monoclinic Pd2CuAg6 (C2/m) was studied in r²SCAN, where its mean Bader basin volume V_Bader of Pd equals 16.7 Å³, its mean Bader basin volume V_Bader of Cu equals 13.3 Å³ and its mean Bader basin volume V_Bader of Ag equals 16.3 Å³. Within r²SCAN, CuSi64 (R-3m) is found to have a mean Bader basin volume V_Bader of Cu of 13.5 Å³ and a mean Bader basin volume V_Bader of Si of 20.1 Å³. Within r²SCAN, monoclinic Mn3Zn7 (C2/m) is found to have a mean Bader basin volume V_Bader of Mn of 13.0 Å³ and a mean Bader basin volume V_Bader of Zn of 14.4 Å³. Rb6CaO4 (P63mc) was studied in r²SCAN, where its mean Bader basin volume V_Bader of Rb equals 25.9 Å³, its mean Bader basin volume V_Bader of Ca equals 12.8 Å³ and its mean Bader basin volume V_Bader of O equals 20.5 Å³. Within r²SCAN, orthorhombic Ni2GeSe4 (Pnma) is found to have a mean Bader basin volume V_Bader of Ni of 11.8 Å³, a mean Bader basin volume V_Bader of Ge of 15.6 Å³ and a mean Bader basin volume V_Bader of Se of 25.8 Å³. orthorhombic Mn3Fe2SiC (Cmcm) was studied in r²SCAN, where its mean Bader basin volume V_Bader of Mn equals 11.4 Å³, its mean Bader basin volume V_Bader of Fe equals 10.3 Å³, its mean Bader basin volume V_Bader of Si equals 13.8 Å³ and its mean Bader basin volume V_Bader of C equals 9.4 Å³. tetragonal La2Te (I4/mmm) was studied in r2SCAN+rVV10, where its mean Bader basin volume V_Bader of La equals 28.2 Å³ and its mean Bader basin volume V_Bader of Te equals 38.9 Å³. rhombohedral Ni5Nb(PO4)6 (R3) was studied in r2SCAN+U, where its mean Bader basin volume V_Bader of Ni equals 9.0 Å³, its mean Bader basin volume V_Bader of Nb equals 8.9 Å³, its mean Bader basin volume V_Bader of P equals 2.8 Å³ and its mean Bader basin volume V_Bader of O equals 14.9 Å³. Within r²SCAN, orthorhombic TiVPd4 (Pmmm) is found to have a mean Bader basin volume V_Bader of Ti of 9.8 Å³, a mean Bader basin volume V_Bader of V of 10.5 Å³ and a mean Bader basin volume V_Bader of Pd of 17.1 Å³. Zr4FeAl (P4/mcc) was studied in r²SCAN, where its mean Bader basin volume V_Bader of Zr equals 19.5 Å³, its mean Bader basin volume V_Bader of Fe equals 20.4 Å³ and its mean Bader basin volume V_Bader of Al equals 22.6 Å³. tetragonal Cs5AsP4S12 (P42/m) was studied in r2SCAN+rVV10, where its mean Bader basin volume V_Bader of Cs equals 37.4 Å³, its mean Bader basin volume V_Bader of As equals 15.7 Å³, its mean Bader basin volume V_Bader of P equals 10.7 Å³ and its mean Bader basin volume V_Bader of S equals 32.6 Å³. Ti3O (Cmmm) was studied in r²SCAN, where its mean Bader basin volume V_Bader of Ti equals 14.5 Å³ and its mean Bader basin volume V_Bader of O equals 9.8 Å³. monoclinic Sr3AsP (P21/c) was studied in r2SCAN+rVV10, where its mean Bader basin volume V_Bader of Sr equals 21.9 Å³, its mean Bader basin volume V_Bader of As equals 48.0 Å³ and its mean Bader basin volume V_Bader of P equals 43.6 Å³. Within r2SCAN+U, trigonal Sr3VSi2O8 (P-3m1) is found to have a mean Bader basin volume V_Bader of Sr of 16.3 Å³, a mean Bader basin volume V_Bader of V of 9.5 Å³, a mean Bader basin volume V_Bader of Si of 2.7 Å³ and a mean Bader basin volume V_Bader of O of 14.6 Å³. Within r²SCAN, tetragonal NpCu4Al8 (I4/mmm) is found to have a mean Bader basin volume V_Bader of Np of 21.8 Å³, a mean Bader basin volume V_Bader of Cu of 17.8 Å³ and a mean Bader basin volume V_Bader of Al of 12.8 Å³. rhombohedral Y2Ru3Ge (R-3m) was studied in r²SCAN, where its mean Bader basin volume V_Bader of Y equals 14.7 Å³, its mean Bader basin volume V_Bader of Ru equals 20.0 Å³ and its mean Bader basin volume V_Bader of Ge equals 17.4 Å³. SrLaGaGe (Amm2) was studied in r²SCAN, where its mean Bader basin volume V_Bader of Sr equals 21.0 Å³, its mean Bader basin volume V_Bader of La equals 27.6 Å³, its mean Bader basin volume V_Bader of Ga equals 31.9 Å³ and its mean Bader basin volume V_Bader of Ge equals 33.3 Å³. tetragonal CeNi9Si4 (I4/mcm) was studied in r²SCAN, where its mean Bader basin volume V_Bader of Ce equals 18.6 Å³, its mean Bader basin volume V_Bader of Ni equals 11.6 Å³ and its mean Bader basin volume V_Bader of Si equals 11.8 Å³. Within r²SCAN, monoclinic ordered BaSr1.5Ca0.5MgSi2O8 (Pm) is found to have a mean Bader basin volume V_Bader of Ba of 22.6 Å³, a mean Bader basin volume V_Bader of Sr of 15.7 Å³, a mean Bader basin volume V_Bader of Ca of 12.5 Å³, a mean Bader basin volume V_Bader of Mg of 4.5 Å³, a mean Bader basin volume V_Bader of Si of 2.8 Å³ and a mean Bader basin volume V_Bader of O of 14.8 Å³. monoclinic Y6Sb3TeSe2 (C2/m) was studied in r2SCAN+rVV10, where its mean Bader basin volume V_Bader of Y equals 16.7 Å³, its mean Bader basin volume V_Bader of Sb equals 40.6 Å³, its mean Bader basin volume V_Bader of Te equals 39.6 Å³ and its mean Bader basin volume V_Bader of Se equals 34.0 Å³. monoclinic CoMn4O8 (C2/m) was studied in r2SCAN+U, where its mean Bader basin volume V_Bader of Co equals 7.4 Å³, its mean Bader basin volume V_Bader of Mn equals 8.0 Å³ and its mean Bader basin volume V_Bader of O equals 13.4 Å³. monoclinic Bi2CoTiO6 (Pm) was studied in r2SCAN+U, where its mean Bader basin volume V_Bader of Bi equals 19.7 Å³, its mean Bader basin volume V_Bader of Co equals 10.2 Å³, its mean Bader basin volume V_Bader of Ti equals 7.5 Å³ and its mean Bader basin volume V_Bader of O equals 13.6 Å³. Within r²SCAN, tetragonal La2MgAlN (P4/mmm) is found to have a mean Bader basin volume V_Bader of La of 24.2 Å³, a mean Bader basin volume V_Bader of Mg of 8.4 Å³, a mean Bader basin volume V_Bader of Al of 41.6 Å³ and a mean Bader basin volume V_Bader of N of 18.0 Å³. Within r²SCAN, cubic TaFeRhGa (F-43m) is found to have a mean Bader basin volume V_Bader of Ta of 13.4 Å³, a mean Bader basin volume V_Bader of Fe of 12.6 Å³, a mean Bader basin volume V_Bader of Rh of 17.6 Å³ and a mean Bader basin volume V_Bader of Ga of 12.7 Å³.